DFT results

Formula, Symmetry, Case, Theory, E_form [eV]
ThAgPO, "P4/nmm, #129", "neutral fluorine in an interstitial position (F_i), 32-site supercell, all Δμ = 0 relative to the elemental phases", PBEsol, -1.0